Computed values

Compound, Space group, Functional, Permittivity at 633 nm (ε1), Permittivity at 633 nm (ε2)
Y2RhGa2, C2/m, r2SCAN, -2.0, 17